compound  space group  method  cell volume per atom [Å³ per atom]
Hf2Sn  I4/mmm  mBEEF  21.0
tetragonal Co4Mn2PbSb  P4/mmm  PBEsol  13.3